DFT results

When barium zinc fluoride (Cmc2_1, No. 36) is calculated with r2SCAN meta-GGA, the heat of formation is -3.41 eV per atom.

As measured, TiB (Pnma) has a formation enthalpy of -160.2 kJ/mol (orthorhombic, 298 K). We ran r2SCAN meta-GGA on TiB (Pnma) and found that its heat of formation is -0.89 eV per atom.